First-principles data

r2SCAN run on amorphous indium zinc oxide with an atomic In:Zn ratio of 5:1, In atom (bonded to 5 O at 2.06 to 2.18 Å), no defects, quench #6 (remark: such values missed their lab check, which had only other elements; a learned potential made the glass) finished: ¹¹⁵In nuclear quadrupole coupling constant (C_Q) = 119 MHz, electric-field-gradient (EFG) asymmetry η = 0.58
LAK on r2SCAN geometries run on amorphous In-Ga-Zn oxide (In:Ga:Zn = 2:3:1), In atom (bonded to 6 O; 3.65 Å from the defect) at an O vacancy holding one H (charge -1; as H on metal; the missing O was bonded to 1 In and 2 Ga; nearest metals Ga at 1.7 Å, In at 1.8 Å, Ga at 2.1 Å, Ga at 3.0 Å and Ga at 3.5 Å) (remark: such values missed their lab check, which had only other elements; a learned potential made the glass; the structure isn't a minimum in HSE06; metals trap two of the electrons, and in HSE06 such forms are almost never as stable as charge +1; includes a lasting rearrangement of the glass) finished: ¹¹⁵In nuclear quadrupole coupling constant (C_Q) = 204 MHz
HSE06 on r2SCAN geometries run on In₂O₃ in the amorphous phase, In atom (with a share of the trapped electrons; neighbours O at 2.09, 2.27, 2.30 and 2.61 Å; nearest metal In at 2.80 Å; 1.85 Å from the defect) at an O vacancy (charge 0; the missing O was bonded to 3 In; nearest metals In at 1.9 Å, In at 2.0 Å, In at 2.3 Å, In at 2.5 Å and In at 3.4 Å) (remark: such values missed their lab check, which had only other elements; a learned potential made the glass; it may ionize in a larger cell; includes a lasting rearrangement of the glass) finished: ¹¹⁵In nuclear quadrupole coupling constant (C_Q) = -476 MHz, electric-field-gradient (EFG) asymmetry η = 0.27
HSE06 on r2SCAN geometries run on amorphous indium zinc oxide with an atomic In:Zn ratio of 2:1, In atom (bonded to 5 O; 3.88 Å from the defect) at an O vacancy holding one H (charge +1; as H on metal; the missing O was bonded to 1 In and 2 Zn; nearest metals Zn at 1.9 Å, In at 1.9 Å, Zn at 2.4 Å, In at 3.4 Å and In at 3.5 Å) (remark: such values missed their lab check, which had only other elements; a learned potential made the glass) finished: ¹¹⁵In nuclear quadrupole coupling constant (C_Q) = -214 MHz
r2SCAN run on amorphous indium gallium oxide with an atomic In:Ga ratio of 2:1, In atom (bonded to 6 O at 2.09 to 2.53 Å), no defects, quench #6 (remark: such values missed their lab check, which had only other elements; a learned potential made the glass) finished: ¹¹⁵In nuclear quadrupole coupling constant (C_Q) = -210 MHz, electric-field-gradient (EFG) asymmetry η = 0.32
HSE06 on r2SCAN geometries run on a-In–Ga–Zn–O with cation ratio In:Ga:Zn = 3:1:1, In atom (bonded to 6 O at 2.06 to 2.32 Å), no defects, quench #6 (remark: such values missed their lab check, which had only other elements; a learned potential made the glass) finished: ¹¹⁵In nuclear quadrupole coupling constant (C_Q) = -326 MHz
HSE06 on r2SCAN geometries run on amorphous In-Ga oxide (In:Ga = 3:1), In atom (bonded to 6 O; 2.54 Å from the defect) at interstitial H (charge +1; as a hydroxyl; nearest metals In at 2.5 Å, In at 2.7 Å, In at 2.9 Å, In at 3.0 Å and In at 3.1 Å) (remark: such values missed their lab check, which had only other elements; a learned potential made the glass) finished: ¹¹⁵In nuclear quadrupole coupling constant (C_Q) = -143 MHz